DFT results

At the r2SCAN level, a Zn atom (bonded to 4 O at 1.95 to 2.07 Å) in amorphous 1:1:4 indium-gallium-zinc oxide (defect-free, melt-quenched sample 6) (remark: such values missed their lab check; a learned potential made the glass; the sign means little, as η is near 1) shows a ⁶⁷Zn C_Q of 12.6 MHz and an asymmetry parameter of the nuclear quadrupole interaction of 0.94.
At the HSE06 on r2SCAN geometries level, a Zn atom (bonded to 4 O at 1.87 to 2.06 Å) in amorphous InGaZnO4 (cooled at 3 K/ps) (defect-free, quenched sample 6) (remark: such values missed their lab check; a learned potential made the glass) shows a ⁶⁷Zn C_Q of 20.9 MHz.